Calculations on Al(CH3)2Cl adsorbed on Al/Ru-terminated RuAl(110) with detailed balance with unit sticking on optB88-vdW//rev-vdW-DF2 (remark: the same calculation in rev-vdW-DF2 missed its lab check on binding energies; some starts fell apart, so it may be short-lived) yield a base-10 logarithm of the desorption rate constant in s⁻¹ at 200 °C of -1.6, a base-10 logarithm of the desorption rate constant in s⁻¹ at 300 °C of 1.8 and a base-10 logarithm of the desorption rate constant in s⁻¹ at 400 °C of 4.1.

With detailed balance with unit sticking on rev-vdW-DF2, we obtain for CH2NCCH on η2-CuAl(001) with mixed Al/Cu termination (cell axes ordered b < c < a) (remark: this method missed its lab check on binding energies) a base-10 logarithm of the desorption rate constant in s⁻¹ at 200 °C of -17.6, a base-10 logarithm of the desorption rate constant in s⁻¹ at 300 °C of -11.2 and a base-10 logarithm of the desorption rate constant in s⁻¹ at 400 °C of -6.8.

Calculations on ZrCp2Cl2 adsorbed on Al-terminated D023-ZrAl3(110) with detailed balance with unit sticking on rev-vdW-DF2 (remark: this method missed its lab check on binding energies) yield a base-10 logarithm of the desorption rate constant in s⁻¹ at 200 °C of 7.5, a base-10 logarithm of the desorption rate constant in s⁻¹ at 300 °C of 9.1 and a base-10 logarithm of the desorption rate constant in s⁻¹ at 400 °C of 10.3.